cobalt digermanide (110) (Cmce) contact on indium nitride (11-20) (P6_3mc); r2SCAN+rVV10 with HSE06 band edges (remark: this method failed a lab check: a barrier's change between two metals on one substrate); electron injection barrier: -0.69 eV; hole injection barrier: 1.37 eV